HSE06 predicts that Cs2RbAu3 in P4/mmm has a theoretical band gap of 0.85 eV.

r2SCAN gives ScTaFeRu in P4mm a quadrupole coupling size (Ta) of 320 MHz, a highest NQR line (Ta) of 68.6 MHz, a field gradient Vzz (Fe) of 0.13 ×10²¹ V/m², a field gradient's asymmetry (Fe) of 0.00, a field gradient Vzz (Ru) of 1.35 ×10²¹ V/m² and a field gradient's asymmetry (Ru) of 0.00.

r2SCAN gives Ti4TaMo in C2/m (remark: metallic, and in good metals electrons carry most of the heat) a bulk over shear modulus of 2.64, a longitudinal sound speed of 5.26 km/s, a transverse sound speed of 2.64 km/s, a mean sound speed of 2.96 km/s, a Debye temperature of 343 K and a minimum lattice thermal conductivity of 0.89 W/(m K).

r2SCAN gives Sr2IrPt3Sb4 in P-4m2 a permittivity at 633 nm (ε1) of -3.0 and a permittivity at 633 nm (ε2) of 12.

r2SCAN+rVV10 gives TlSnIF2 in P2_1/m an energy above hull of 38 meV/atom, a cohesive energy of 3.53 eV/atom, a density of 6.15 g/cm³ and a formation energy with spin-orbit coupling of -1.677 eV/atom.

r2SCAN+rVV10 shifted to the HSE06 gap gives C10H8O4N6 in P-1 a refractive index at long wavelengths of 1.83, an electronic permittivity of 3.34, a refractive index at 589 nm of 1.90, a birefringence at long wavelengths of 0.578, a birefringence at 589 nm of 0.703 and a Abbe number of 14.

r2SCAN predicts that Na4Nd3TmS8 in R-3m has a hole mass (in the ab plane) of 1.5 m_e and a hole mass (along c) of 1.2 m_e.

r2SCAN predicts that NaLiNpF6 in P-31c has a theoretical band gap of 2.01 eV.

r2SCAN predicts that Y3Mg3C in Fd-3m has an absorption of a small sphere in water (400 to 700 nm) of 24 μm²/μm³ and an absorption of a small sphere in water (700 to 1350 nm) of 5.6 μm²/μm³.

r2SCAN+U predicts that Ba2MnTaO6 in Pnma has a volume of 13.4 Å³ per atom.

r2SCAN predicts that Ca3ZnAl4 in Pmmn has a colour CIELAB (L*) of 80, a colour CIELAB (a*) of -1, a colour CIELAB (b*) of 3 and a colour CIELAB (C*) of 3.

r2SCAN+rVV10 predicts that C20H16Cd2N10O16 in P-1 has an electrons per atom (filled shells, N 2p) of 2.8, a band centre from the valence band top (filled shells, N 2p) of -5.55 eV, an electrons per atom (filled shells, H 1s) of 0.6 and a band centre from the valence band top (filled shells, H 1s) of -6.37 eV.

r2SCAN gives ZrTiSi2 in P2_1/m a mean Bader charge (Zr) of 1.34 e, a mean Bader charge (Ti) of 1.25 e and a mean Bader charge (Si) of -1.30 e.

r2SCAN+rVV10 gives K2SrGeCl6 in R3 a mean Bader charge (K) of 0.87 e, a mean Bader charge (Sr) of 1.61 e, a mean Bader charge (Ge) of 1.22 e and a mean Bader charge (Cl) of -0.76 e.

r2SCAN predicts that RbGdF4 in P4/mmm has a quadrupole coupling size (Gd) of 227 MHz, a highest NQR line (Gd) of 114 MHz, a field gradient Vzz (F) of -3.17 ×10²¹ V/m² and a field gradient's asymmetry (F) of 0.99.

r2SCAN predicts that MoCr2Si6 in C222 has a nearest neighbours (Cr–Si) of 2.44 Å, a nearest neighbours (Si–Si) of 2.44 Å and a nearest neighbours (Mo–Si) of 2.54 Å.

r2SCAN gives Ru-99 Moessbauer spectrometry of La2Mg3Ru2 in C2/m an isomer shift against Ru metal (Ru) of 0.12 mm/s, a quadrupole coupling (Ru) of 0.35 mm/s, a field gradient Vzz (Ru) of 4.58 ×10²¹ V/m² and a field gradient's asymmetry (Ru) of 0.17.

r2SCAN predicts that MgCoZn2 in I4/mmm has a plasma frequency of 4.92 eV, a rms Fermi velocity of 7.12 ×10⁵ m/s, a resistivity times mean free path of 19.2 ×10⁻¹⁶ Ω m², a lowest plasma frequency of 3.74 eV, a highest plasma frequency of 5.41 eV and a resistivity times mean free path along best axis of 17.1 ×10⁻¹⁶ Ω m².

r2SCAN gives W3B in Cmcm a plasma frequency of 4.27 eV, a rms Fermi velocity of 4.38 ×10⁵ m/s, a resistivity times mean free path of 12.6 ×10⁻¹⁶ Ω m², a lowest plasma frequency of 3.78 eV, a highest plasma frequency of 5.11 eV and a resistivity times mean free path along best axis of 9.06 ×10⁻¹⁶ Ω m².

r2SCAN gives MgPt2B in P6222 a bulk modulus of 166 GPa.

HSE06 gives CaMnSn in P4/nmm a theoretical least direct gap of 0.49 eV.

r2SCAN predicts that La2CuGe3 in P-6m2 has a reflectance (450 nm) of 51 %, a reflectance (550 nm) of 53 %, a reflectance (633 nm) of 58 % and a reflectance (650 nm) of 57 %.

r2SCAN+rVV10 predicts that La4GeSb2Te in P2/m has an interband ε2 (0.5 eV) of 26, an interband ε2 (0.75 eV) of 15, an interband ε2 (1 eV) of 11, an interband ε2 (1.25 eV) of 11, an interband ε2 (1.5 eV) of 10 and an interband ε2 (2 eV) of 8.8.

r2SCAN gives CaAg3Zn2 in P63/mmc a nearest neighbours (Ag–Zn) of 2.63 Å and a nearest neighbours (Ca–Ag) of 3.12 Å.